Computed values

(CH3)3CNH adsorbed on Si-terminated TaSi2(10-12); optB88-vdW//rev-vdW-DF2 (remark: the same calculation in rev-vdW-DF2 missed its lab check); formation energy (against CH4(g), NH3(g) and H2(g)) 1.05 eV
monoclinic (P21/c) HfO2 with Gd on 12.5% of the cation sites and Nb on 12.5% of the cation sites, stress-free, one quasi-random Hf24Gd4Nb4O64 cell; r2SCAN+rVV10; monoclinic angle 99.0 degrees; volume per cation site 34.77 Å³